DFT results

| formula | symmetry | case | theory | remark | result |
|---|---|---|---|---|---|
| NbSiTi | P31m, no. 157 | tungsten dopant on a titanium site, 1 in 9 | PBEsol | - | electronic DOS in a window of about ±0.4 eV centered on the Fermi energy 0.792 states/eV per atom |
| Hf4ZrTiN6 | P-1 | C substituting for N (next to 6 Hf), 1 in 12 | r²SCAN | - | electronic DOS in a window of about ±0.4 eV centered on the Fermi energy 0.324 states/eV per atom |
| IrPdSi | F4̄3m, no. 216 | neutral hydrogen interstitial defect, 48-atom cell | r²SCAN | - | electronic DOS in a window of about ±0.4 eV centered on the Fermi energy 0.326 states/eV per atom |
| La3Se4 | I-43d | P substituting for Se, 6.25% P | LDA | - | electronic DOS in a window of about ±0.4 eV centered on the Fermi energy 0.644 states/eV per atom |
| BP₂Ru₃Sc₃ | P6̄2m, no. 189 | copper dopant on a ruthenium site, 16.7% Cu | r²SCAN+SOC | - | electronic DOS in a window of about ±0.4 eV centered on the Fermi energy 0.327 states/eV per atom |
| In₃Mg₁₂Pd | P4/mmm, no. 123 | neutral palladium-on-indium antisite (site 2 of 2), 32-atom cell | vdW-DF-C09 | - | electronic DOS in a window of about ±0.4 eV centered on the Fermi energy 0.409 states/eV per atom |
| AsSc₄Te₄ | C2/m, no. 12 | neutral tellurium vacancy defect (4-fold site), 27-atom cell | PBEsol | - | electronic DOS in a window of about ±0.4 eV centered on the Fermi energy 0.464 states/eV per atom |
| Pt2AgGa | P4/mmm | - | r²SCAN | - | electronic DOS in a window of about ±0.4 eV centered on the Fermi energy 0.244 states/eV per atom |
| CdCu₄Yb | F4̄3m, no. 216 | - | r²SCAN+SOC | doubtful: the average over energy may be far from the value at the Fermi level itself, and can even change the other way | electronic DOS in a window of about ±0.4 eV centered on the Fermi energy 1.733 states/eV per atom |
| hexagonal close-packed Al | - | substitutional lithium, 6.25% Li | optPBE-vdW | - | electronic DOS in a window of about ±0.4 eV centered on the Fermi energy 0.444 states/eV per atom |
| N₈Nb₃Ta₄Zr | P3m1, no. 156 | carbon dopant on a nitrogen site (site 7 of 8), 12.5% C | MS2 | - | electronic DOS in a window of about ±0.4 eV centered on the Fermi energy 0.292 states/eV per atom |
| NZr₄ | Pm3̄m, no. 221 | neutral nitrogen vacancy defect, 40-atom cell | HSE06 | - | electronic DOS in a window of about ±0.4 eV centered on the Fermi energy 0.721 states/eV per atom |
| Al₄Ir₃La₂Pd | P4̄m2, no. 115 | gold dopant on a palladium site, 1 in 4 | r²SCAN+SOC | - | electronic DOS in a window of about ±0.4 eV centered on the Fermi energy 0.613 states/eV per atom |
| S₄VW | P3̄m1, no. 164 | scandium dopant on a vanadium site, 1 in 6 | MS-PBEl | - | electronic DOS in a window of about ±0.4 eV centered on the Fermi energy 0.171 states/eV per atom; spin polarization around the Fermi energy 15.22 %; total spin moment per cell 4.137 μ_B; largest single-site spin moment (m_max) 1.015 μ_B |
| MgCu8In3 | Cm | - | r²SCAN | - | electronic DOS in a window of about ±0.4 eV centered on the Fermi energy 0.339 states/eV per atom |
| AlC₂Zr₃ MAX phase | - | cadmium dopant on a zirconium site (6-fold site), 1 in 18 | HSE06 | - | electronic DOS in a window of about ±0.4 eV centered on the Fermi energy 0.236 states/eV per atom |
| Fe₄Mn₃Ni₄Pd₃ | P4mm, no. 99 | - | PBEsol | - | electronic DOS in a window of about ±0.4 eV centered on the Fermi energy 0.940 states/eV per atom; spin polarization around the Fermi energy -38.80 %; Hill shear modulus 76.59 GPa; Young's modulus (Voigt–Reuss–Hill average) 200.9 GPa; elastic constant C11 294.3 GPa; elastic constant C12 60.33 GPa |
| AlAsIn₃Sb₃ | P3m1, no. 156 | sulfur dopant on an arsenic site, 1 in 4 | AM05 | - | electronic DOS in a window of about ±0.4 eV centered on the Fermi energy 0.112 states/eV per atom |
| Zr2TaRh | P4/mmm | neutral Rh-on-Zr antisite, 32-atom cell | r²SCAN | - | electronic DOS in a window of about ±0.4 eV centered on the Fermi energy 0.795 states/eV per atom |
| CrPd5P | P4/mmm | neutral Cr vacancy, 28-atom cell | HISS | - | electronic DOS in a window of about ±0.4 eV centered on the Fermi energy 0.241 states/eV per atom; spin polarization around the Fermi energy 11.74 %; total spin moment per cell 10.51 μ_B; largest single-site spin moment (m_max) 3.577 μ_B |
| Al₃InLa₂Pd₄ | C222, no. 21 | - | PBEsol | - | electronic DOS in a window of about ±0.4 eV centered on the Fermi energy 0.682 states/eV per atom |
| N₅Ti₂W₃ | P6̄m2, no. 187 | boron dopant on a nitrogen site (site 2 of 3), 1 in 20 | r²SCAN | - | electronic DOS in a window of about ±0.4 eV centered on the Fermi energy 0.247 states/eV per atom |
| Hf4GaN2 | P21/m | neutral Ga vacancy, 28-atom cell | r²SCAN | - | electronic DOS in a window of about ±0.4 eV centered on the Fermi energy 0.324 states/eV per atom |
| N₃Ti₂Zr | P3̄m1, no. 164 | neutral hydrogen interstitial defect, 48-atom cell | PBEsol | - | electronic DOS in a window of about ±0.4 eV centered on the Fermi energy 0.373 states/eV per atom |